Q: What does RPBE give for tetragonal MoSi₂ in I4/mmm (C11b phase, hydrostatic tensile loading)?
A: The mean stress σm in hydrostatic tension at 12% mean normal strain is 29.7 GPa and the mean stress σm in hydrostatic tension at 14% mean normal strain is 28.9 GPa.

Task: estimate the DFT (r2SCAN) result for LiTaO3 in R3c (LiNbO3-type structure, in hydrostatic tension).
Answer: mean stress σm in hydrostatic tension at 0.8% mean normal strain 2.95 GPa, mean stress σm in hydrostatic tension at 2% mean normal strain 6.41 GPa, mean stress σm in hydrostatic tension at 4% mean normal strain 9.98 GPa, mean stress σm in hydrostatic tension at 4.5% mean normal strain 10.4 GPa, mean stress σm in hydrostatic tension at 5% mean normal strain 10.5 GPa and mean stress σm in hydrostatic tension at 5.4% mean normal strain 10.6 GPa

Q: What does DFT (PBEsol) give for cubic Si in Fd3̄m (under hydrostatic tension)?
A: The mean stress σm in hydrostatic tension at 0.8% mean normal strain is 2.12 GPa, the mean stress σm in hydrostatic tension at 2% mean normal strain is 4.89 GPa, the mean stress σm in hydrostatic tension at 4% mean normal strain is 8.53 GPa, the mean stress σm in hydrostatic tension at 6% mean normal strain is 11.1 GPa, the mean stress σm in hydrostatic tension at 8% mean normal strain is 12.9 GPa and the mean stress σm in hydrostatic tension at 10% mean normal strain is 14.1 GPa.

Q: What does DFT (PBEsol) give for SiO2 in P3121 (α-quartz structure, in hydrostatic tension)?
A: The mean stress σm in hydrostatic tension at 20% mean normal strain is 23.9 GPa.